First-principles data

Q: What does HSE06 hybrid DFT give for a silicon-on-nitrogen antisite next to substitutional oxygen on the nitrogen site in beta-Si3N4?
A: The μ_spin(q = +2) is 0 μ_B, the μ_spin(q = 0) is 0 μ_B, the μ_spin(q = -1) is 1 μ_B and the μ_spin(q = -2) is 0 μ_B.

Q: What does r2SCAN meta-GGA give for Al8Fe4Dy (110) in I4/mmm (terminated by half a layer of Fe over 2 Al)?
A: The Δz of surface Fe (positive away from the slab center) is -0.15 Å.

Task: estimate the r²SCAN+rVV10 result for the (010) surface of C16H26Cu2N4O12 in P-1 (ending in H (out of H2O) over half a plane of H, C, HO (out of H2O) and H, from the bulk band edges).
Answer: conduction band minimum below the vacuum level 3.5 eV

Q: What does r²SCAN with HSE06 band edges give for Cu on Tb's site in Tb3Cu3Sb4 in I-43d (remark: further charges may be stable; 4f levels left out)?
A: The ε(0/1-) − E_v is 0.01 eV, the E_c − ε(0/1-) is 0.56 eV, the ε(1-/2-) − E_v is 0.05 eV and the E_c − ε(1-/2-) is 0.52 eV.

Task: estimate the HSE06 hybrid DFT result for a missing silicon atom next to substitutional phosphorus on the carbon site in 4H-SiC (remark: P_C–v_Si(0) can rearrange into a lower defect; P_C–v_Si(-1) can rearrange into a lower defect; P_C–v_Si can rearrange into a lower defect).
Answer: ε(0/1-) − E_v 1.58 eV and E_c − ε(0/1-) 1.56 eV

Q: What does r2SCAN meta-GGA give for Cu6BaAs2 (100) in P4/mmm (terminated by BaCu3 over Cu3As2 and, on the other side, terminated by Cu3As2 over BaCu3)?
A: The mean E_surf is 1.11 J/m² and the mean tensile surface stress averaged over in-plane directions is 0.2 N/m.

Q: What does r²SCAN+rVV10 give for a self-trapped hole in K4GeSe4 in P-43n?
A: The self-trapping energy is 0.50 eV, the E_t − E_v is 1.30 eV and the energy cost of the lattice distortion is 0.80 eV.

Q: What does r2SCAN meta-GGA give for the (010) surface of Ca3Ga5 in Cmcm (ending in 2 Ca over 2 Ga)?
A: The mean tensile surface stress (τ_11 + τ_22)/2 is 0.9 N/m.

Q: What does r²SCAN+U give for NiNd2BaO5 (010) in Immm (terminated by 2 O over BaNd2NiO) (remark: 4f levels left out)?
A: The mean tensile surface stress (τ_11 + τ_22)/2 is 1.4 N/m.

Q: What does r²SCAN+rVV10 with HSE06 band edges give for substitutional fluorine on the sulfur site in ThBa3Se5S2 in Imm2 (under the most favorable growth conditions for the defect)?
A: The formation energy in the +1 charge state with the Fermi level at the valence band maximum is 0.71 eV, the formation energy in the 0 charge state with the Fermi level at the valence band maximum is 1.47 eV and the formation energy in the -1 charge state with the Fermi level at the valence band maximum is 2.24 eV.

Q: What does HSE06 hybrid DFT give for a hydrogen interstitial in anti-Ruddlesden–Popper Bi2Ca4O?
A: The ε(1+/1-) − E_v is 0.33 eV and the E_c − ε(1+/1-) is 1.09 eV.

Q: What does r²SCAN+rVV10 give for tetradymite-type Sb2Te2Se?
A: The E_above_hull is 0.0 meV/atom, the E_coh is 2.86 eV atom⁻¹, the theoretical density is 6.18 g/cm^3 and the formation enthalpy with spin-orbit coupling is -0.189 eV atom⁻¹.

Task: estimate the r²SCAN with HSE06 band edges result for O vacancy in Al4SnO7 in Pmn21 (site 4b at 0.15 0.2 0.66) (remark: further charges may be stable).
Answer: ε(2+/0) − E_v 2.65 eV and E_c − ε(2+/0) 2.02 eV

Q: What does r²SCAN with HSE06 band edges give for N on Te's site in Be5Te3Se2 in I-4m2 (site 2c at 0 0.5 0.25, in the growth that favours it most)?
A: The formation energy with the Fermi level at midgap is 1.34 eV.

Q: What does r²SCAN with HSE06 band edges give for substitutional molybdenum on the vanadium site in BaZn3V2O10H2 in R-3m (remark: By its imaginary polar vibration the perfect crystal would distort at 0 K, and these numbers are for the undistorted form)?
A: The ε(1+/0) − E_v is 3.85 eV and the E_c − ε(1+/0) is 0.81 eV.

Task: estimate the r²SCAN with HSE06 band edges result for Cl on O's site in CaAs2O6 in P-31m.
Answer: N_unpaired (q = +1) 0.00, N_unpaired (q = 0) 1 and N_unpaired (q = -1) 0.00